r2SCAN gives K$_2$AmP$_4$O$_{12}$ (#82) a site-projected magnetic moment of Am of 6.31 Bohr magnetons.